r2SCAN on r2SCAN+rVV10 geometries predicts that a surface Al atom (bonded to 5 O, and to F of the adsorbate; 2.0 Å below the adsorbate-free surface's top heavy atom) beside intact adsorbed CH3F on amorphous Al2O3 with 7.2 OH per nm² (coverage 0.90 per nm²) (remark: one small patch, and a learned potential made the glass; the surface is metastable, as it has a lower form) has a Bader charge of Al (ground state) of 2.52 e and a Bader charge of Al (with the core hole, counting its charge) of 2.98 e.
r2SCAN on r2SCAN+rVV10 geometries gives an Al atom (in CH3Al; bonded to C, and to 3 N of the surface) of reacted AlMe2Cl (split into CH3Al (on N), CH3 (on Si) and Cl (on Si)) on bare β-Si3N4(10-10) (coverage 0.76 per nm²) (remark: other products may be lower) a Bader charge of Al (ground state) of 2.34 e, a Bader charge of Al (with the core hole, counting its charge) of 2.53 e and an adsorbate's gain of Bader electrons with the core hole (which overstates the charge transfer) of 0.46.
r2SCAN on r2SCAN+rVV10 geometries gives a surface Al atom (bonded to 3 N, and to Cl of the adsorbate; 0.1 Å above the adsorbate-free surface's top heavy atom) beside reacted HCl (split into Cl (on Al) and H (on N)) on clean AlN(10-10) (adsorbed at a surface density of 1.08 × 10¹⁴ per cm²) (remark: other products may be lower) a Bader charge of Al (ground state) of 2.41 e and a Bader charge of Al (with the core hole, counting its charge) of 2.67 e.
r2SCAN on r2SCAN+rVV10 geometries gives a surface Al atom (bonded to 9 Al, and to O of the adsorbate; 0.1 Å above the adsorbate-free surface's top heavy atom; one of 3 alike) beside adsorbed atomic O on adsorbate-free Al (111) facet (adsorbed at a surface density of 0.91 × 10¹⁴ per cm²) a Bader charge of Al (ground state) of 0.69 e and a Bader charge of Al (with the core hole, counting its charge) of -0.49 e.
DFT (r2SCAN) gives the Al interstitial in TiN (titanium(III) nitride) (space group Fm-3m, no. 225) a Bader charge of Al of 2.43 e, a magnetic moment of Al of 0.0 μB, a relaxation volume of 18.6 Å³, a shortest Al-N distance of 1.80 Å and a shortest Al-Ti distance of 2.27 Å.
r2SCAN on r2SCAN+rVV10 geometries gives an Al atom (in C5H13AlO; bonded to O and 2 C, and to Si of the surface) of reacted AlMe2(OiPr) (inserted into a surface Si-Si bond) on silicon (100) surface in the 2×1 reconstruction with one hydrogen atom bonded to each dimer atom (adsorbed at a surface density of 0.85 × 10¹⁴ per cm²) (remark: other products may be lower) a Bader charge of Al (ground state) of 2.23 e, a Bader charge of Al (with the core hole, counting its charge) of 1.76 e and an adsorbate's gain of Bader electrons with the core hole (which overstates the charge transfer) of 0.91.
DFT (r2SCAN) gives an Al substitutional on C in Ti2CN (space group I4_1/amd, no. 141) (ordered phase of the alloy) a Bader charge of Al of -0.04 e, a magnetic moment of Al of 0.0 μB, a relaxation volume of 11.8 Å³ and a shortest Al-Ti distance of 2.33 Å.
DFT (r2SCAN) gives an Al substitutional on Zn neighboring a Mg substitutional on Zn in zincite (zinc monoxide) (charge +1, atom: Al with 4 O at 1.79 Å, part of the defect) a Bader charge of Al (ground state) of 2.48 e.